- Nb6Ni16Ge3As4 (R-3m), (01-12) surface, no spin: r2SCAN surface formation energy 1.84 J/m^2
- rhombohedral CoNiSi<sub>2</sub> (12-32) (No. 146), no spin: r2SCAN surface formation energy 1.55 J/m^2
- GdBi11O12(CO3)(SO3)5 (P1), (100) surface: r2SCAN surface formation energy 0.46 J/m^2
- hexagonal CoGa<sub>2</sub>Al<sub>6</sub> (10-11) (No. 189), no spin: r2SCAN surface formation energy 1.09 J/m^2